Calculated properties

compound; symmetry; system; method; result
Al₃AsP₂; Cmc2₁, orthorhombic; Mg replacing Al; the study of a defect (r²SCAN+rVV10, against HSE06's band edges, with one trapped carrier's self-interaction removed); ΔHf of the defect at EF = E_VBM + Eg/2 in its most favorable growth limit 0.45 eV
Al₇LiAs₆Se₂; Pmc2₁, orthorhombic; Ge replacing As; the study of a defect (r²SCAN+rVV10, against HSE06's band edges); ΔHf of the defect at EF = E_VBM + Eg/2 in its most favorable growth limit 0.30 eV
Ag2CdSiS4; I-42m; P on S's site; the study of a defect (r²SCAN, against HSE06's band edges); ΔHf of the defect at EF = E_VBM + Eg/2 in its most favorable growth limit 1.24 eV
W2SeS3; Pnma; interstitial H; the study of a defect (r²SCAN+rVV10, against HSE06's band edges); ΔHf of the defect at EF = E_VBM + Eg/2 in its most favorable growth limit 2.07 eV
AlBe₂CuS₄; Pmn2₁, orthorhombic; Ni replacing Cu; the study of a defect (r²SCAN, against HSE06's band edges); ΔHf of the defect at EF = E_VBM + Eg/2 in its most favorable growth limit 0.42 eV
barium oxide; P6₃/mmc, hexagonal; Cs replacing Ba; the study of a defect (r²SCAN, against HSE06's band edges, with one trapped carrier's self-interaction removed); ΔHf of the defect at EF = E_VBM + Eg/2 in its most favorable growth limit -0.04 eV
SiB2O5; P212121; interstitial Cu; the study of a defect (r²SCAN, against HSE06's band edges); "ΔHf of the defect at EF = E_VBM + Eg/2 in its most favorable growth limit 2.46 eV; Cu_i formation energy (EF at midgap, elemental Cu reference) 2.46 eV"
ZnLiNaTe₂; P3m1, trigonal; Cu replacing Zn; the study of a defect (r²SCAN, against HSE06's band edges, with one trapped carrier's self-interaction removed); ΔHf of the defect at EF = E_VBM + Eg/2 in its most favorable growth limit 0.06 eV